{"compound": "trigonal MgCd2Te3", "space_group": "P3m1, No. 156", "system": "Bi at the Te position (site 3 of 6), 1 in 18", "method": "r²SCAN+D3(BJ)-ATM", "remark": "doubtful: the moment doesn't fit the electron count, so bands are partly filled on this k-mesh", "total spin magnetic moment of the cell [μB]": 0.555, "largest atomic spin magnetic moment [μB]": 0.142}
{"compound": "zinc-blende ZnSe", "space_group": "F-43m, No. 216", "system": "Sc at the Zn position, 1 in 16", "method": "PBEsol", "remark": "doubtful: the moment doesn't fit the electron count, so bands are partly filled on this k-mesh", "total spin magnetic moment of the cell [μB]": 0.816, "largest atomic spin magnetic moment [μB]": 0.406}
{"compound": "monoclinic TiMnO4", "space_group": "P2/c, No. 13", "system": "neutral Ti vacancy defect, 24-atom cell", "method": "BEEF-vdW", "remark": "not the ground state", "total spin magnetic moment of the cell [μB]": 7.999, "largest atomic spin magnetic moment [μB]": 2.356}
{"compound": "Cu2FeSiSe4", "space_group": "Fmm2", "system": "neutral Se vacancy (site 1 of 2), 32-atom cell", "method": "r²SCAN", "total spin magnetic moment of the cell [μB]": 0.000, "largest atomic spin magnetic moment [μB]": 3.403}